Task: estimate the SCAN result for NbHfLaO6 (space group No. 149) (remark: doubtful).
Answer: hole mass (harmonic mean over directions) 1.971 m_e

Task: estimate the r2SCAN result for CsRbSn2O3 (space group R-3m) (+1.2% shear strain between [1-100] and [0001]).
Answer: hole mass (harmonic mean over directions) 0.264 m_e, energy relative to the unstrained cell 0.186 meV/atom and shear stress 0.186 GPa

Q: What does LDA give for hexagonal close-packed nickel?
A: The density of states within about 0.2 eV of the Fermi level is 1.933 states/eV per atom, the mean Fermi velocity is 2.012 10⁵ m/s, the spin polarisation near the Fermi level is -82.18 % and the largest spin moment on one atom is 0.615 μB.
Measurements on Ni (fcc, Fm-3m) find an ordered moment of 0.6 μB (for Ni, 0 K, neutron diffraction).

Q: What does WC give for TiRuIr2Si5 (space group P3m1)?
A: The density of states within about 0.2 eV of the Fermi level is 0.496 states/eV per atom.